Computed values

Y8C4Bi (space group C2/m), (110) surface, 10.4 Å film by r²SCAN+D3(BJ)-ATM+SOC => workfunction 2.74 eV
Cd6S5Se (space group P31m), neutral S vacancy (VS) (site 2 of 2), supercell size: 36 atoms by vdW-DF3-opt1 => calculated widest DOS gap near the Fermi level EF 1.582 eV, calculated energy gap between occupied and unoccupied states 1.582 eV
Y8CoAu2 (space group C2/m) by r2SCAN meta-GGA => optical reflectivity at a wavelength of 589 nm 51.29 %, index of refraction at 589 nm 2.717, k (589 nm) 2.915, index of refraction at 193 nm 1.300, k (193 nm) 1.612
CdI2-type SiS2, Se replacing Si (SeSi), 1 out of 9 by M06-HF => calculated widest DOS gap near the Fermi level EF 5.891 eV, calculated energy gap between occupied and unoccupied states 5.891 eV
ordered BeSn0.5Si0.5P2 (100) surface (space group I-4), d_slab = 7.8 Å by r²SCAN+rVV10 => workfunction 5.09 eV
ZrRuRhGa (space group F-43m) by rev-vdW-DF2 => density of states within about 0.2 eV of the Fermi energy 0.104 states/eV per atom
Ta2AgF12 (space group P-1), ultrathin sheet, 2-layer by rVV10 => density of states within about 0.2 eV of the Fermi energy 0.376 states/eV per atom
CaTiF6 (space group R-3m) by DD-RSH-CAM => calculated E_gap 10.60 eV
FeCo2Ni (space group P4/mmm), Ga substituting for Fe, 1 in 8 by DFT (PBEsol) => cell parameter a 3.475 Å, length of lattice vector c 3.514 Å, average distance from the dopant site to its 12 nearest neighbors 2.493 Å, lattice volume change on a per-atom basis 0.372 %
CaPtAl, (100) film, about 7 Å thick, with Si for the outermost Al by DFT (PBEsol) => workfunction 4.11 eV
RhGaSb (space group F-43m), Si replacing Sb (SiSb), 1 out of 8 by r²SCAN-L => density of states within about 0.4 eV of the Fermi energy 0.419 states/eV per atom
MnV2B4 (space group Imm2) by r2SCAN meta-GGA => density ρ 5.690 g cm⁻³, mean nearest-neighbor separation 1.944 Å, average bond length from Mn to its 7 closest atoms 2.204 Å, average bond length from V to its 7 closest atoms 2.250 Å
Sn5BiSe6 (space group C2/m), (010) surface, 6.2 Å film by r²SCAN+SOC (remark: doubtful) => density of states within about 0.2 eV of the Fermi energy 0.272 states/eV per atom
Ca2PdAl3 (space group P63/mmc) by r2SCAN meta-GGA => cell parameter a 5.585 Å, length of lattice vector c 8.922 Å, density ρ 3.686 g cm⁻³, mean nearest-neighbor separation 2.892 Å, closest atom–atom distance 2.736 Å
K3Ta2BiO9 (space group P-3m1) by HSE06 hybrid DFT => calculated widest DOS gap near the Fermi level EF 3.078 eV, calculated energy gap between occupied and unoccupied states 3.078 eV
La5Co2Ge (space group Fmmm), neutral Ge vacancy (VGe), 32-atom supercell, referenced to the pure elements by r2SCAN meta-GGA => ΔEf 2.54 eV